DFT results

## a-InGaO (In:Ga = 1:1), Ga atom (bonded to 4 O; 3.87 Å from the defect) at an O vacancy holding one H (charge +1; as H on metal; the missing O was bonded to 2 In and 2 Ga; nearest metals Ga at 2.1 Å, In at 2.2 Å, Ga at 2.4 Å, In at 2.9 Å and In at 3.4 Å)
LAK on r2SCAN geometries results
remark: such values missed their lab check; a learned potential made the glass; the structure isn't a minimum in HSE06; the sign means little, as η is near 1
⁷¹Ga quadrupole coupling C_Q (eQV_zz/h): -19.7 MHz

## glassy In2O3, O atom (bonded to 3 In; 3.33 Å from the defect) at interstitial H (charge -1; as H on metal; nearest metals In at 1.9 Å, In at 2.8 Å, In at 2.8 Å, In at 3.1 Å and In at 3.5 Å)
r²SCAN results
remark: not checked against measurements; a learned potential made the glass; usually not the lowest form at this charge; without the cell's charged background, about 0.2 eV higher per unit of positive charge; with the core hole its sign may differ
O 1s binding energy shift in the initial-state approximation, relative to the O mean in the pristine film: 0.25 eV
ΔEB(O 1s, initial state) with respect to the same site in the defect-free cell: 0.04 eV

## (110) facet of ZnF2, ligand transfer F* + BBr3 → Br* + BFBr2, which hands Br to a top Zn atom (originally bonded to 5 F), 1.65 nm² supercell
transition-state theory on rev-vdW-DF2//r2SCAN+rVV10 results
remark: r2SCAN+rVV10 missed its lab check on barriers; a higher saddle may lie on the way; a lower path may exist; the products lie above the transition state
log10 of the rate coefficient in s⁻¹ for crossing the activation barrier from the adsorbed state, 150 °C: 9.4
log10 of the rate coefficient in s⁻¹ for crossing the activation barrier from the adsorbed state, 250 °C: 10.2
log10 of the rate coefficient in s⁻¹ for crossing the activation barrier from the adsorbed state, 350 °C: 10.7

## AlN, B_Al-V_N, charge state +1, Cs symmetry
PBEsol at r2SCAN's lattice results
average distance between the defect B atom and 3 neighboring N atoms: 1.529 Å